Simulation summary

* Ba3CoV2O9 (P-3m1): PBE+U net spin moment 0.2 μB/atom
* Bi4Se3Te3, ultrathin sheet: GGA-PBE (remark: doubtful) ionization potential 5.5 eV